First-principles data

Compound, Symmetry, Method, Result
Ge3N4, P31c, r2SCAN meta-GGA, highest zone-center phonon frequency of the computed cell 899.9 cm^-1
Zn2STe, I-42d, r2SCAN meta-GGA, highest zone-center phonon frequency of the computed cell 296.7 cm^-1
Sr2Sc2InGa, Imma, HSEsol, highest zone-center phonon frequency of the computed cell 247.2 cm^-1; ΔE_mix vs. P4/nmm SrScIn and P4/nmm SrScGa 5.415 meV per atom
ZnC4H4Se4, C2, r2SCAN meta-GGA, highest zone-center phonon frequency of the computed cell 3067 cm^-1
Zn4SnSiO8, I-4, HSE06 hybrid DFT, highest zone-center phonon frequency of the computed cell 867.4 cm^-1
2H-WS2, P63/mmc, rVV10, highest zone-center phonon frequency of the computed cell 418.2 cm^-1
ordered LiI0.25Cl0.25Br0.5, I-4, r2SCAN meta-GGA, highest zone-center phonon frequency of the computed cell 367.3 cm^-1; ΔE_mix vs. I-42d Li2ClBr and I-42d Li2IBr 7.779 meV per atom
Si2GeC, Cm, PET-OMat-S (machine-learned potential), highest zone-center phonon frequency of the computed cell 739.2 cm^-1; ΔE_mix vs. P63mc SiC and P63mc SiGe 245.6 meV per atom
InGa2N2As, Cm, PET-OMat-S (machine-learned potential), highest zone-center phonon frequency of the computed cell 560.1 cm^-1; ΔE_mix vs. Imm2 In3N2As and Imm2 Ga3N2As 1.886 meV per atom
La2O3, C2/m, PET-OMat-S+D3(BJ) (machine-learned potential), highest zone-center phonon frequency of the computed cell 526.8 cm^-1
KBaGaO3, C2/m, GGA-PBEsol, highest zone-center phonon frequency of the computed cell 704.2 cm^-1
ordered Ge0.25Si0.75, C2/m, GGA-PBEsol, highest zone-center phonon frequency of the computed cell 498.8 cm^-1